DFT results

With r2SCAN+rVV10, we obtain for OsAg₃F₈ (space group P2) an E_f of -1.56 eV per atom.